monoclinic copper ruthenium iodide CuRuI6 [C2/m] | r²SCAN+U+rVV10 | worst-axis ρ_0λ: 106 ×10⁻¹⁶ Ω m²
hexagonal intermetallic Zr3Pd2PtGa3 [P-6] | r2SCAN | worst-axis ρ_0λ: 74.3 ×10⁻¹⁶ Ω m²
monoclinic Y4CuSe2S [P2/m] | r2SCAN | worst-axis ρ_0λ: 30.0 ×10⁻¹⁶ Ω m²
tetragonal intermetallic Hf6RuZn [I4/mmm] | r2SCAN | worst-axis ρ_0λ: 22.0 ×10⁻¹⁶ Ω m²
tetragonal intermetallic Ti5Mn4Ru [P4/mmm] | r2SCAN | worst-axis ρ_0λ: 21.8 ×10⁻¹⁶ Ω m² | transport spin polarisation: -40 %
hexagonal intermetallic Sc2RuIn3 [P6_3/mmc] | r2SCAN | worst-axis ρ_0λ: 34.2 ×10⁻¹⁶ Ω m² | transport spin polarisation: -6 %
tetragonal intermetallic Hf4IrPd [P4/mcc] | r2SCAN | worst-axis ρ_0λ: 23.5 ×10⁻¹⁶ Ω m²
tetragonal intermetallic Zr2Ag [P4/nmm] | r2SCAN | worst-axis ρ_0λ: 18.1 ×10⁻¹⁶ Ω m²
monoclinic intermetallic PtIn3Ga [C2/m] | r2SCAN | worst-axis ρ_0λ: 17.2 ×10⁻¹⁶ Ω m²
hexagonal titanium copper gallium carbide Ti4CuGaC2 [P-6m2] | r2SCAN | worst-axis ρ_0λ: 33.4 ×10⁻¹⁶ Ω m² | transport spin polarisation: 16 %
Nb4VRu5 [P4/mmm] | r2SCAN | worst-axis ρ_0λ: 15.2 ×10⁻¹⁶ Ω m²
Hf2VPtN [P4/mmm] | r2SCAN | worst-axis ρ_0λ: 125 ×10⁻¹⁶ Ω m²
orthorhombic Ti3NTe [Cmcm] | r2SCAN | worst-axis ρ_0λ: 34.8 ×10⁻¹⁶ Ω m² | transport spin polarisation: 3 %
orthorhombic magnesium nickel silicide Mg2Ni5Si4 [Fmmm] | r2SCAN | worst-axis ρ_0λ: 31.2 ×10⁻¹⁶ Ω m²
monoclinic intermetallic ScCu2Zn2 [P2_1/m] | r2SCAN | worst-axis ρ_0λ: 24.4 ×10⁻¹⁶ Ω m²
orthorhombic barium palladium germanide BaPdGe2 [Cmcm] | r2SCAN | worst-axis ρ_0λ: 40.7 ×10⁻¹⁶ Ω m²
tetragonal strontium gold zinc silicide Sr2Au4Zn3Si [P-4m2] | r2SCAN | worst-axis ρ_0λ: 46.4 ×10⁻¹⁶ Ω m²
tetragonal intermetallic Ca5Zn [P4/mmm] | r2SCAN | worst-axis ρ_0λ: 17.6 ×10⁻¹⁶ Ω m²
EuAuIn2 [Cmcm] | r2SCAN | worst-axis ρ_0λ: 28.3 ×10⁻¹⁶ Ω m² | transport spin polarisation: -31 %
monoclinic intermetallic NbPd8Zn2 [C2/m] | r2SCAN | worst-axis ρ_0λ: 20.6 ×10⁻¹⁶ Ω m²
orthorhombic palladium phosphide Pd2P [Pnma] | r2SCAN | worst-axis ρ_0λ: 16.2 ×10⁻¹⁶ Ω m²
orthorhombic intermetallic Sr2Ni5Zn5 [Pmmm] | r2SCAN | worst-axis ρ_0λ: 23.7 ×10⁻¹⁶ Ω m²
tetragonal intermetallic BaMgSn3 [I4mm] | r2SCAN | worst-axis ρ_0λ: 117 ×10⁻¹⁶ Ω m²
monoclinic La6Sb3AsS2 [C2/m] | r²SCAN+rVV10 | worst-axis ρ_0λ: 29.2 ×10⁻¹⁶ Ω m²